Calculated properties

transition-state theory on r²SCAN+rVV10 (no better than guessing on published processes) run on bare TiN(100) versus amorphous SiO2 with 4.1 OH per nm², initial uptake of bis(ethylbenzene)molybdenum after the inhibitor acetylacetone (enol) (100 Pa; a layer with a one-molecule gap in each cell wherever it stays), precursor at 10 Pa (remark: this method missed its lab check on sticking probabilities; first steps on ideal surfaces, not a film's selectivity; one patch of a glass that a learned potential made; the limits are for a further step that takes 1 s or no time; the slab has a lower form; this approach missed its lab check on selectivity; uptake on SiO2 is rough; uptake on TiN(100) is rough) finished: lower limit of log10(uptake rate on TiN(100) / uptake rate on SiO2) at 150 °C = -14.3, lower limit of log10(uptake rate on TiN(100) / uptake rate on SiO2) at 250 °C = -11.6, lower limit of log10(uptake rate on TiN(100) / uptake rate on SiO2) at 350 °C = -9.7, upper bound on log10(r_TiN(100)/r_SiO2) at 150 °C = -12.9, upper bound on log10(r_TiN(100)/r_SiO2) at 250 °C = -7.8, upper bound on log10(r_TiN(100)/r_SiO2) at 350 °C = -4.3